Computed values

| Formula | Space group | System | Theory | Remark | net magnetic moment μ [μB per atom] |
|---|---|---|---|---|---|
| VOCl | Pmmn | - | rVV10 | - | 0.67 |
| WReSe4 | #187 | - | DFT-LDA | - | 0.00 |
| Mn2ZnTe3 | #164 | uniaxially strained by -0.5% along [0001] | r²SCAN | - | 1.52 |
| BiFe2AlO6 | #146 | - | mBJ | - | 0.00 |
| Fe4STe3 | #25 | - | r²SCAN | - | 1.20 |
| Hf5FeBi3 | #193 | - | GGA-PBE | - | 0.00 |
| WVSeTe3 | #156 | in the WMoSeTe3 lattice | optB88-vdW | - | 0.14 |
| BaCuCoAs2 | #22 | - | GGA-PBE | - | 0.00 |
| Rb2Sc2Cr2O7 | #164 | - | r²SCAN | - | 0.46 |
| sodium manganese trifluoride | #221 | - | PBE+U | - | 0.00 |
| CsFeNiF5 | #74 | - | r²SCAN | - | 0.25 |
| iron(II) bromide | - | two-dimensional crystal | LDA (VWN) | - | 1.33 |
| Sr4WFe3O12 | #123 | - | MS2 | - | 0.20 |
| Eu2Cd2SiP | #59 | - | PBE+U | - | 2.41 |
| AgCrSeTe | #160 | under biaxial strain of +3% in the (0001) plane, other dimensions fixed | DFT-LDA | - | 0.75 |
| NaY2FeO6 | #148 | uniaxially strained by -1.5% along [0001] | r²SCAN | - | 0.30 |
| Mn4GaAlB4 | #12 | +1.5% (010) biaxial strain | GGA-PBEsol | - | 0.20 |
| manganese tetraboride | #58 | ferromagnetic (110) sheets with alternating magnetization | GGA-PBE | - | 0.00 |
| TaTiO4 | Cmmm | - | GGA-PBEsol | - | 0.10 |
| NaAg2MnF6 | P21/c | - | PBE+U | - | 0.40 |
| Ba3Mn2S8 | #166 | - | GGA-PBE | not the ground state | 0.31 |
| Mn3Co3S8 | R-3m | +2.4% biaxial strain in the (0001) plane | GGA-PBE | - | 0.44 |
| chromium(III) oxide | #167 | under biaxial strain of +1% in the (0001) plane, other dimensions fixed | LAK | - | 0.00 |
| Mn6AgZnN2 | #123 | uniaxially strained by +3% along [110] | RPBE | - | 1.16 |
| NaAg2NiF6 | #1 | - | PBE+U | - | 0.30 |
| La2MoN2O2 | #187 | - | GGA-PBE | - | 0.16 |
| RhNi4 | #166 | - | WC | - | 0.66 |
| ZrCo6Ge6 | #191 | - | GGA-PBE | - | 0.00 |
| CsMnTlF6 | #74 | - | PBE+U | - | 0.00 |
| Ca2Ti2MnO8 | #12 | +2% (001) biaxial strain | r²SCAN | - | 0.23 |
| BaSr2Co3O6 | #182 | - | PBE+U | - | 0.75 |
| MgVPCl | P4/mmm | -2.25% biaxial strain in the (001) plane | GGA-PBE | - | 0.00 |